[DFT (r2SCAN)] Zn diffusion along the fcc Rh Σ3[1-10](111) STGB (remark: this method missed its lab check): energy of the substitutional Zn above the most stable state of Zn there = 0.00 eV, energy of the pair of substitutional Zn and a vacancy on Rh sites above the most stable state of Zn there = 1.56 eV